Calculations on Ni on C's site in C (Fd-3m) (charge 0, spin 1, about C3v symmetry, nucleus: Ni with 4 C at 1.76 to 1.77 Å, part of the defect and with the most spin) with PBEsol on HSE06 geometries (remark: not checked against measurements) yield a quadrupole coupling eQVzz/h of ⁶¹Ni of 74.9 MHz.